When the reaction aniline → NHPh* + H* (by N-H scission) on OH-terminated amorphous Ta2O5 (4.7 OH nm⁻²) (slab cell with a surface area of 1.27 nm²) is calculated with r2SCAN+rVV10 (remark: one patch of a glass that a learned potential made; the slab has a lower form), the length of the new H-O bond in the product is 0.96 Å and the length of the new N-Ta bond in the product is 2.04 Å.
When an O atom (bonded to 1 In and 3 Zn at 2.01 to 2.23 Å) in In-Ga-Zn oxide (amorphous, 1:3:6 metal atomic ratio) (no defects, quench #2) is calculated with r2SCAN with semicore states (remark: such values missed their lab check; a learned potential made the glass), the quadrupole coupling C_Q of ¹⁷O is -2.61 MHz.
We ran RPBE//rev-vdW-DF2 on SiBr3I(ads) → SiBr3(ads) + I(ads) on Si-terminated Mo3Si(110) (remark: not checked against measurements) and found that its reaction energy (each species adsorbed separately) is -1.40 eV.
When an O atom (neighbours Ga at 1.83 Å (which has 3 O), Zn at 1.95 Å (4 O), Zn at 1.97 Å (4 O); 2.77 Å from the defect) at an O vacancy (charge +1; the missing O was bonded to 1 In, 1 Ga and 2 Zn; nearest metals Ga at 1.9 Å, Zn at 1.9 Å, In at 2.1 Å, Zn at 2.4 Å and In at 3.3 Å) in In-Ga-Zn oxide (amorphous, 1:1:2 metal atomic ratio) is calculated with HSE06 on r2SCAN geometries (remark: a learned potential made the glass; it may ionize in a larger cell; this form is never the stable one in HSE06), the net s spin on the atom (in its PAW sphere) is 0.006 electrons and the net p spin on the atom (in its PAW sphere) is 0.057 electrons.
When the gas-phase reaction CH2CHCHCCH2 → CH2CCHCCH + H2 is calculated with PBE0-D3(BJ) (remark: not checked against measurements), the reaction enthalpy at 298 K is 206.4 kJ/mol and the reaction entropy at 298 K and 1 bar is 125 J/(mol K).
We ran r2SCAN on HSE06 geometries on an iron-for-silicon substitution (Fe_Si) in 4H-silicon carbide (space group No. 186) (4H, charge state +1, S = 3/2, hexagonal Si site, approximately C_3v symmetry) (remark: the ground state is unsure) and found that its net spin on all the C atoms is -0.14 electrons, its net spin on all the Fe atoms is 2.91 electrons and its net spin on all the Si atoms is 0.23 electrons.
We ran PBE0-D3(BJ)//ωB97X-D3(BJ) on the gas-phase ion-pair formation e⁻ + ZnMe(NEt2) → Zn(NEt2)⁺ + CH3⁻ + e⁻ (remark: not checked against measurements) and found that its thermochemical threshold energy at 0 K is 10.22 eV.
When a silver-for-titanium substitution (Ag_Ti) in anatase titania is calculated with r2SCAN with HSE06 band edges (remark: a further charge may be stable), the highest stable charge is 3 e and the lowest stable charge is -3 e.
We ran B2GP-PLYP-D3(BJ)//ωB97X-D3(BJ) on the gas-phase dissociative electron attachment e⁻ + GaMe(hfac) → Ga(hfac) + CH3⁻ (hfac: hexafluoroacetylacetonato) (remark: not checked against measurements) and found that its thermochemical threshold energy at 0 K is 1.37 eV.
When one HF molecule in Si32C16O48H32 model of organosilicate glass (SiCOH) in which one bridge in four is CH2 (at one supercell's bottleneck, ringed by 7 Si and 7 O atoms and centred 2.42 Å from the nearest atom of the empty host, with a closest H–O contact of 1.59 Å) is calculated with PBE0-D3(BJ) on r2SCAN+rVV10 geometries (remark: not checked against measurements; the glass is a bond-switching model), the barrier to permeation (highest point of the easiest path through the glass, relative to the free gas) is -0.10 eV and the barrier to diffusion (highest point of the easiest path through the glass, relative to the lowest site) is 0.44 eV.
When a lanthanum-for-scandium substitution (La_Sc) in C-type scandia (at the 8a Wyckoff position with 6 O nearest neighbours, average distance 2.12 Å) is calculated with DD-RSH-CAM (remark: the carriers may be the host's own; a charge may not be stable), the highest stable charge is 2 e.
When the aqueous cleavage of the Ga-P bond of Ga(OH)2(H2O)-PH2 (a cluster model of GaP) by HF (4 further explicit waters, etchant at 1 mol/L, a path on which the metal first binds the new group) is calculated with PBE0-D3(BJ)/SMD//B3LYP-D4 (remark: this method missed its lab check; includes the metal's uptake of water; the metal may hold too few waters), the Gibbs energy of the reactant complex relative to the separated reactants (25 °C) is -17.9 kJ/mol, the Gibbs energy of the first transition state relative to the separated reactants (H transfer, 25 °C) is 25.8 kJ/mol, the Gibbs energy of the first intermediate relative to the separated reactants (with the bond whole and no new group other than water on the metal, 25 °C) is 15.9 kJ/mol, the Gibbs energy of the second transition state relative to the separated reactants (Ga-F forms, 25 °C) is 37.3 kJ/mol, the Gibbs energy of the second intermediate relative to the separated reactants (with the bond whole and a new group other than water on the metal, 25 °C) is -11.6 kJ/mol and the Gibbs energy of the product complex relative to the separated reactants (25 °C) is -27.5 kJ/mol.
We ran LDA on a cell of 16 MgO formula units in the NaCl structure with 1 Be substituting for Mg ((001) film clamped to the lattice of VN, space group Cm, pseudocubic axes a ≤ b) (remark: the same calculation in r2SCAN+rVV10 missed its lab check; r2SCAN+rVV10 missed a lab check of how strain shifts anatase's soft mode) and found that its soft-mode frequency along a is 169 cm-1, its soft-mode frequency along b is 169 cm-1, its soft-mode frequency along c is 348 cm-1, its soft-mode share of the ionic permittivity along a is 0.20, its soft-mode share of the ionic permittivity along b is 0.20 and its soft-mode share of the ionic permittivity along c is 0.32.
We ran transition-state theory on optB88-vdW//r2SCAN+rVV10 on the reaction Ru(acac)2(CO)2 → Ru(acac)2(CO)* + CO (Ru(acac)2(CO)2 = bis(acetylacetonato)dicarbonylruthenium) at a full inhibitor layer of bis(dimethylamino)dimethylsilane (bound by SiMe2(NMe2)2 + H* → SiC4H12N* + C2H7N; 2.1 per nm²), less one molecule per cell, on OH-terminated amorphous SiO2 (4.1 OH nm⁻²) (surface cell area 1.45 nm², p = 10 Pa) (remark: not checked against measurements; an unconfirmed saddle; one patch of a glass that a learned potential made; the reference layer relaxed to a lower form; the slab has a lower form; with estimated vibrations) and found that its log10 of the net rate per site in s⁻¹, ignoring competing reactions (150 °C) is -17.6, its log10 of the net rate per site in s⁻¹, ignoring competing reactions (250 °C) is -13.1 and its log10 of the net rate per site in s⁻¹, ignoring competing reactions (350 °C) is -11.6.
When polar orthorhombic (Pca21) ZrO2 with Ge on 6.25% of the cation sites (Zr30Ge2O64 SQS (one configuration), (001) film strained biaxially by -2%, collective polarization reversal, anions crossing the cation planes, Pbcm-mediated) is calculated with r²SCAN (remark: the same calculation in r2SCAN+rVV10 missed its lab check; real films switch at far lower fields), the intrinsic coercive field from the path's steepest slope (forward) is 14.7 MV/cm and the intrinsic coercive field from the path's steepest slope (backward) is 14.9 MV/cm.
We ran PBEsol on polar orthorhombic (Pca21) HfO2 with Y on 12.5% of the cation sites and compensating vacancies on 3.12% of the O sites (stress-free, one quasi-random Hf28Y4O62 cell) (remark: not checked against measurements) and found that its mean optical permittivity is 4.97.
We ran r2SCAN+rVV10 on Sn(NMe2)4 adsorbed on bare Mo(110) (coverage 0.89 per nm², reacted: split into SnC4H12N2 (on Mo) and 2 × C2H6N (on Mo), 2 Sn-N bonds opened) (remark: this method missed its lab check; other products may be lower) and found that its reactive adsorption energy from the gas (negative if exothermic) is -6.46 eV.
We ran r²SCAN on an O atom (bonded to 1 Ga and 2 Zn; 2.53 Å from the defect) at an O vacancy (charge +2; the missing O was bonded to 1 In and 2 Ga; nearest metals Ga at 2.4 Å, Zn at 2.7 Å, Ga at 2.7 Å, In at 2.8 Å and Zn at 2.8 Å) in amorphous phase of InGaZnO4 (3 K/ps quench) (remark: not checked against measurements; a learned potential made the glass; without the cell's charged background, about 0.2 eV higher per unit of positive charge; with the core hole its sign may differ) and found that its initial-state O 1s binding-energy shift (relative to its element's mean in the defect-free film) is -0.20 eV and its initial-state O 1s binding-energy shift (relative to the same atom without the defect) is 0.23 eV.
We ran ωB97M-V//ωB97X-D3(BJ) on gaseous NbMe2 (name: dimethylniobium) (remark: a ground state's spin is unsure) and found that its Nb 4d share of the extra electron's orbital in the relaxed anion is 94 %, its H 1s share of the extra electron's orbital in the relaxed anion is 5 % and its root-mean-square radius of the extra electron's orbital in the relaxed anion is 1.4 Å.
We ran r2SCAN on HSE06 geometries on a germanium vacancy (V_Ge) in α-quartz germania (charge -3, spin 1/2, about C1 symmetry, nucleus: O with 1 Ge at 1.77 Å, with the most spin) (remark: this charge is never the stable one) and found that its quadrupole coupling eQVzz/h of ¹⁷O is -14.4 MHz and its net spin on the atom (in its Voronoi cell) is 0.941 electrons.
When the isolated neutral Zn–Tc diatomic system (lowest state found, referenced to the free atoms) is calculated with scalar-relativistic CCSD(T) (remark: not checked against measurements), the interaction energy (2.2 Å apart) is 0.671 eV and the interaction energy (2.4 Å apart) is 0.176 eV.
When gaseous InH(OH2) (name: aquahydridoindium) is calculated with ωB97M-V without VV10//ωB97X-D3(BJ), the dipole moment is 2.15 D.
We ran HSE06-D3(BJ) on r2SCAN+rVV10 geometries on one Se atom on free-standing monolayer h-BN with a single B vacancy (at the transition state for passing through) and found that its net spin moment is 1 μB and its calculated gap between the filled and empty levels at Γ (in a periodic sheet of 71 atoms) is 1.75 eV.
We ran RPBE-D3//r2SCAN+rVV10 on AlMe3 adsorbed on β-Si3N4(0001) with 6.0 Cl and 6.0 NH per nm² (associative (non-dissociative) adsorption at 0.67 nm⁻²) (remark: not checked against measurements; counts from the monomer, though the vapour can be largely dimers; at best metastable, as a reacted form is lower in r2SCAN+rVV10) and found that its adsorption energy (negative if bound) is -0.34 eV.